Computed values

amorphous InGaZnO4 (cooled at 3 K/ps), O atom (neighbours Ga at 1.96 Å (which has 5 O), In at 2.16 Å (5 O), In at 2.19 Å (6 O), In at 2.21 Å (4 O); 2.52 Å from the defect) at an O vacancy holding one H (charge +1; as H on metal; the missing O was bonded to 3 Ga; nearest metals Ga at 1.6 Å, Ga at 2.1 Å, Ga at 2.7 Å, Ga at 2.8 Å and In at 3.3 Å) by r2SCAN ΔSCF (remark: not checked against measurements; a learned potential made the glass; includes a lasting rearrangement of the glass; without the cell's charged background, about 0.2 eV higher per unit of positive charge) => core-level O 1s binding-energy shift (relative to its element's mean in the defect-free film) -0.02 eV